DFT results

Ti5Ni7(10-10) surface (P-3m1, trigonal), 4.1 Å thin film by r²SCAN → mean distance to the nearest neighbour 2.398 Å, distance between the film's outermost nuclei 2.831 Å, shortest distance between two atoms 2.287 Å
Zr3Fe(100) surface (Cmcm, orthorhombic), 4.9 Å thin film by r²SCAN → mean distance to the nearest neighbour 2.565 Å, distance between the film's outermost nuclei 3.409 Å, shortest distance between two atoms 2.486 Å